Within r2SCAN + one-dimensional multiphonon theory with HSE06 coupling, a pair made of a substitutional phosphorus impurity and a substitutional carbon impurity in germanium (total spin moment of 0 μB in the +1 charge state and 1 μB in the 0 charge state) (remark: a lower electronic state was found; the pair isn't bound at some charges; one vibration describes it poorly; other routes probably dominate; such values missed their lab check badly, and real capture can be far faster) is found to have a direct NMP hole capture cross section, 300 K, charge state 0 of 1.1e-19 cm².
C on N's site in BN [F-43m] (net spin 1 μB at charge 0 and 0 μB at charge -1) was studied in r2SCAN + one-dimensional multiphonon theory with HSE06 coupling (remark: from an extrapolated curve; near or past the s-wave limit, so it only shows fast capture; such values missed their lab check badly, and real capture can be far faster), where its direct NMP hole capture cross section, 300 K, charge state -1 equals 6.4e-13 cm².
Pt on Zr's site in monoclinic ZrO2 [P21/c] (net spin 2 μB at charge +2 and 1 μB at charge +1) was studied in HSE06 + one-dimensional multiphonon theory (remark: the same atoms are lower as another defect; the host also self-traps holes; other routes probably dominate; such values missed their lab check badly, and real capture can be far faster), where its direct NMP hole capture cross section, 300 K, charge state +1 equals 3.1e-20 cm², its direct NMP hole capture cross section, 150 K, charge state +1 equals 3.1e-21 cm², its direct NMP hole capture cross section, 450 K, charge state +1 equals 1e-19 cm², its direct multiphonon hole capture coefficient at 300 K for the defect in charge state +1 equals 2e-13 cm³/s and its thermal activation energy of σp near 300 K, hole capture by the defect in charge state +1 equals 0.08 eV.
Within HSE06 + one-dimensional multiphonon theory, cobalt substituting for lanthanum in hexagonal lanthanum oxide (total magnetic moment 3 μB for q = -1 and 2 μB for q = -2, metastable configuration at q = -1) (remark: it has rearranged away from the named sites; a real capture probably passes through an excited state; such values missed their lab check badly, and real capture can be far faster) is found to have an electron capture cross section by direct multiphonon emission at 300 K for the defect in charge state -1 of 2.2e-17 cm², an electron capture cross section by direct multiphonon emission at 150 K for the defect in charge state -1 of 5.8e-18 cm², an electron capture cross section by direct multiphonon emission at 450 K for the defect in charge state -1 of 4.3e-17 cm², an electron trapping coefficient at 300 K via direct multiphonon emission, trap charge state -1 prior to capture of 2.5e-10 cm³/s and an Ea of the electron capture cross section around 300 K, defect initially in charge state -1 of 0.05 eV.
Within HISS + one-dimensional multiphonon theory with HSE06 coupling, a pair made of magnesium substituting for silicon and magnesium substituting for silicon in 4H-silicon carbide (Si h site and Si k site, spin polarization 2 μB at q=0, 3 μB at q=-1, metastable atomic arrangement at q=0) (remark: may be a broken-symmetry spin state; the spin is unsure; from an extrapolated curve; near or past the s-wave limit, so it only shows fast capture; such values missed their lab check badly, and real capture can be far faster) is found to have a direct NMP hole capture cross section, 300 K, charge state -1 of 1e-13 cm².
A pair made of the nickel interstitial and a substitutional arsenic impurity in silicon (total spin moment of 0 μB in the +1 charge state and 1 μB in the 0 charge state) was studied in HSE06 + one-dimensional multiphonon theory (remark: the pair isn't bound at some charges; depends on the cell's size; from an extrapolated curve; such values missed their lab check badly, and real capture can be far faster), where its electron capture cross section by direct multiphonon emission at 300 K for the defect in charge state +1 equals 1.3e-14 cm², its electron capture cross section by direct multiphonon emission at 150 K for the defect in charge state +1 equals 2.2e-14 cm², its electron capture cross section by direct multiphonon emission at 450 K for the defect in charge state +1 equals 9.8e-15 cm², its electron trapping coefficient at 300 K via direct multiphonon emission, trap charge state +1 prior to capture equals 2.8e-07 cm³/s and its Ea of the electron capture cross section around 300 K, defect initially in charge state +1 equals -0.02 eV.
A vacant phosphorus site in gallium phosphide (total spin moment of 0 μB in the +1 charge state and 1 μB in the 0 charge state) was studied in HSE06 + one-dimensional multiphonon theory (remark: one charge is never the lowest (negative U); from an extrapolated curve; such values missed their lab check badly, and real capture can be far faster), where its direct NMP hole capture cross section, 300 K, charge state 0 equals 4.3e-20 cm², its direct NMP hole capture cross section, 150 K, charge state 0 equals 3.3e-23 cm², its direct NMP hole capture cross section, 450 K, charge state 0 equals 1.6e-18 cm², its direct multiphonon hole capture coefficient at 300 K for the defect in charge state 0 equals 6.1e-13 cm³/s and its thermal activation energy of σp near 300 K, hole capture by the defect in charge state 0 equals 0.26 eV.
Within HISS + one-dimensional multiphonon theory with HSE06 coupling, fluorine substituting for oxygen in zircon-type ZrSiO4 (total magnetic moment 1 μB for q = 0 and 0 μB for q = -1, metastable configuration at q = 0) (remark: one charge is never the lowest (negative U); near or past the s-wave limit, so it only shows fast capture; such values missed their lab check badly, and real capture can be far faster) is found to have an electron capture cross section by direct multiphonon emission at 300 K for the defect in charge state 0 of 2.1e-14 cm².
Yttrium substituting for aluminum in aluminum nitride (total spin moment of 1 μB in the +1 charge state and 0 μB in the 0 charge state) was studied in HSE06 + one-dimensional multiphonon theory (remark: such values missed their lab check badly, and real capture can be far faster), where its direct NMP hole capture cross section, 300 K, charge state 0 equals 1.7e-17 cm², its direct NMP hole capture cross section, 150 K, charge state 0 equals 4.9e-18 cm², its direct NMP hole capture cross section, 450 K, charge state 0 equals 3.5e-17 cm², its direct multiphonon hole capture coefficient at 300 K for the defect in charge state 0 equals 1.6e-10 cm³/s and its thermal activation energy of σp near 300 K, hole capture by the defect in charge state 0 equals 0.05 eV.
Within r2SCAN + one-dimensional multiphonon theory with HSE06 coupling, a pair made of the hydrogen interstitial and aluminum substituting for zirconium in HZO [No. 7] (total magnetic moment 1 μB for q = -1 and 0 μB for q = -2, metastable configuration at q = -2) (remark: one charge is never the lowest (negative U); one charge would lose its carrier to a band; such values missed their lab check badly, and real capture can be far faster) is found to have an electron capture cross section by direct multiphonon emission at 300 K for the defect in charge state -1 of 2.7e-21 cm².
Within HISS + one-dimensional multiphonon theory with HSE06 coupling, interstitial H next to interstitial N in wurtzite GaN [P63mc] (net spin 1 μB at charge +1 and 0 μB at charge 0) (remark: depends on where the coupling is taken; such values missed their lab check badly, and real capture can be far faster) is found to have a direct NMP hole capture cross section, 300 K, charge state 0 of 1e-18 cm².
An oxygen self-interstitial in magnesium oxide (total spin moment of 1 μB in the -1 charge state and 0 μB in the -2 charge state) was studied in r2SCAN + one-dimensional multiphonon theory with HSE06 coupling (remark: one charge is never the lowest (negative U); the carrier changes its orbital on the way; one vibration describes it poorly; from an extrapolated curve; other routes probably dominate; such values missed their lab check badly, and real capture can be far faster), where its direct NMP hole capture cross section, 300 K, charge state -2 equals 1.7e-21 cm².
Cobalt substituting for yttrium in cubic yttrium oxide [No. 206] (yttrium site having 6 oxygen neighbours, mean distance 2.28 Å, excess of spin-up over spin-down worth 3 μB at charge -1 and 2 μB at charge -2, charge -1 relaxed to a metastable form) was studied in HISS + one-dimensional multiphonon theory with HSE06 coupling (remark: one vibration describes it poorly; such values missed their lab check badly, and real capture can be far faster), where its electron capture cross section by direct multiphonon emission at 300 K for the defect in charge state -1 equals 2.6e-19 cm².
Within HSE06 + one-dimensional multiphonon theory, a pair made of the hydrogen interstitial and a gallium-on-arsenic antisite in gallium arsenide (total spin moment of 1 μB in the 0 charge state and 0 μB in the -1 charge state) (remark: from an extrapolated curve; other routes probably dominate; such values missed their lab check badly, and real capture can be far faster) is found to have a direct NMP hole capture cross section, 300 K, charge state -1 of 6.3e-15 cm², a direct NMP hole capture cross section, 150 K, charge state -1 of 1.8e-15 cm², a direct NMP hole capture cross section, 450 K, charge state -1 of 1.3e-14 cm², a direct multiphonon hole capture coefficient at 300 K for the defect in charge state -1 of 9.7e-08 cm³/s and a thermal activation energy of σp near 300 K, hole capture by the defect in charge state -1 of 0.05 eV.
A pair made of a vacant indium site and a gallium-on-zinc antisite in IGZO [No. 10] (cations ordered, In site, first shell of 6 O with mean distance 2.19 Å, m_tot = 1 μB at q = -1 and 0 μB at q = -2) was studied in HSE06 + one-dimensional multiphonon theory (remark: from an extrapolated curve; near or past the s-wave limit, so it only shows fast capture; such values missed their lab check badly, and real capture can be far faster), where its direct NMP hole capture cross section, 300 K, charge state -2 equals 1.6e-13 cm², its direct NMP hole capture cross section, 150 K, charge state -2 equals 3.1e-13 cm², its direct NMP hole capture cross section, 450 K, charge state -2 equals 1.1e-13 cm², its direct multiphonon hole capture coefficient at 300 K for the defect in charge state -2 equals 1.3e-06 cm³/s and its thermal activation energy of σp near 300 K, hole capture by the defect in charge state -2 equals -0.02 eV.
Within HISS + one-dimensional multiphonon theory with HSE06 coupling, C on Si's site next to interstitial H in α-quartz SiO2 [P3221] (net spin 1 μB at charge 0 and 0 μB at charge -1, in a metastable form at charge -1) (remark: it has rearranged away from the named sites; one charge is never the lowest (negative U); such values missed their lab check badly, and real capture can be far faster) is found to have an electron capture cross section by direct multiphonon emission at 300 K for the defect in charge state 0 of 5.8e-14 cm².